DFT results

CCSD(T)//ωB97X-D3(BJ) predicts that the gas-phase dissociative ionization e⁻ + MeSH → CH3⁺ + SH + 2 e⁻ (parent molecule: methanethiol) (remark: not checked against measurements) has a thermochemical threshold energy at 0 K of 12.90 eV.